DFT results

At the r²SCAN level, osmium diffusion via vacancies in zirconium nitride (ZrN) (Fm-3m) (substitutional on the Zr site, paired with V_Zr) (remark: a structure wasn't relaxed in its final electronic state) shows a net atomic charge of Os from Bader analysis, lowest-energy state of 0.86 e, a magnetic moment of Os in the lowest-energy state of 0 μB, a relaxation volume in the lowest-energy state of -7.4 Å3 and a shortest Os–N interatomic distance in the most stable configuration of 2.20 Å.

According to RPBE//rev-vdW-DF2, CH3CH(CH3)OH(a) → CH3C(CH3)OH(a) + H(a) on Ir(111) precovered with 1.9 hexafluoroacetylacetonato ligands/nm² (1.61 nm² cell, hfac: hexafluoroacetylacetonate) (remark: the barrier may be too low, as DFT didn't follow the whole path; the reactant is unbound in this method, so this means little) has an activation barrier relative to the adsorbed reactant of 0.17 eV.